C₆H₆* → c-[CCHCHCHCHCH]* + H* step on the Rh(211) slab; RPBE//rev-vdW-DF2 (remark: not checked against measurements); ΔrE for separately adsorbed species 0.63 eV